First-principles data

According to PBE+D3(BJ), Mo2Se3Te (space group Pmm2) (-0.75% biaxial strain in the (010) plane) has a length of lattice vector a of 3.308 Å, a length of lattice vector b of 13.09 Å, a c lattice constant of 5.719 Å, a density ρ of 7.460 g/cm^3, a ⟨d_NN⟩ of 2.555 Å and a shortest Se nearest-neighbour distance of 2.519 Å. According to rev-vdW-DF2, Fe3SSe2 (space group P4/nmm, No. 129) has a length of lattice vector a of 3.625 Å, a c lattice constant of 15.83 Å, a density ρ of 5.707 g/cm^3, a ⟨d_NN⟩ of 2.228 Å, a shortest Fe nearest-neighbour distance of 2.156 Å and a maximum first-shell bond length around iron of 2.564 Å. At the PBE level, ordered Sn0.2Si0.8C (space group R3m, No. 160) shows a length of lattice vector a of 3.192 Å, a c lattice constant of 39.44 Å, a density ρ of 4.166 g/cm^3, a ⟨d_NN⟩ of 1.911 Å, a shortest Si nearest-neighbour distance of 1.857 Å and a maximum first-shell bond length around silicon of 1.944 Å. According to PBEsol, Ge2NiSi2Ti (space group C2, No. 5) (at 5 gigapascals) has a length of lattice vector a of 4.746 Å, a length of lattice vector b of 7.935 Å, a c lattice constant of 4.920 Å, a density ρ of 6.277 g/cm^3, a ⟨d_NN⟩ of 2.543 Å and a shortest Ti nearest-neighbour distance of 2.530 Å. According to PBE, AlBN2 (space group P3m1, No. 156) has a length of lattice vector a of 2.860 Å, a c lattice constant of 9.391 Å, a density ρ of 3.285 g/cm^3, a ⟨d_NN⟩ of 1.665 Å, a shortest B nearest-neighbour distance of 1.523 Å and a maximum first-shell bond length around boron of 1.733 Å. According to PBE+D3(BJ), AlB3N3P (space group Pmm2) has a length of lattice vector a of 2.796 Å, a length of lattice vector b of 6.553 Å, a c lattice constant of 5.009 Å, a density ρ of 2.395 g/cm^3, a ⟨d_NN⟩ of 1.549 Å and a shortest N nearest-neighbour distance of 1.435 Å. According to PBEsol, antifluorite K2Se (space group Fm-3m, No. 225) has a length of lattice vector a of 7.619 Å, a density ρ of 2.361 g/cm^3, a ⟨d_NN⟩ of 3.299 Å, a shortest Se nearest-neighbour distance of 3.299 Å and a maximum first-shell bond length around selenium of 3.299 Å. Experimentally, it has a = 7.676 Å (antifluorite) and a density of 2.29 g/cm³. At the PBE level, Cd5HgS2Se4 (space group P3m1, No. 156) (+1.6% isotropic strain within the (0001) plane) shows a length of lattice vector a of 4.402 Å, a c lattice constant of 20.94 Å, a density ρ of 5.400 g/cm^3, a ⟨d_NN⟩ of 2.645 Å, a shortest Hg nearest-neighbour distance of 2.650 Å and a maximum first-shell bond length around mercury of 2.724 Å. At the PBE level, HfS4Sn (space group Cmmm, No. 65) (-2% isotropic strain within the (001) plane) shows a length of lattice vector a of 8.387 Å, a length of lattice vector b of 8.537 Å, a c lattice constant of 3.828 Å, a density ρ of 5.155 g/cm^3, a ⟨d_NN⟩ of 2.525 Å and a shortest Hf nearest-neighbour distance of 2.517 Å. At the PBE level, Ge4TaTi (space group F222, No. 22) (+1% isotropic strain within the (100) plane) shows a length of lattice vector a of 5.034 Å, a length of lattice vector b of 8.786 Å, a c lattice constant of 8.965 Å, a density ρ of 8.700 g/cm^3, a ⟨d_NN⟩ of 2.664 Å and a shortest Ta nearest-neighbour distance of 2.688 Å. According to PBE+U, CoLi2Mn3O8 (space group C2/m, No. 12) has a length of lattice vector a of 10.00 Å, a length of lattice vector b of 5.798 Å, a c lattice constant of 5.765 Å and a conventional unit-cell parameter β of 122.3 °. According to r²SCAN, Al2NbO8Ta (space group P2, No. 3) has a length of lattice vector a of 4.532 Å, a length of lattice vector b of 5.453 Å, a c lattice constant of 4.877 Å, a density ρ of 6.282 g/cm^3, a ⟨d_NN⟩ of 1.893 Å and a conventional unit-cell parameter β of 91.63 °.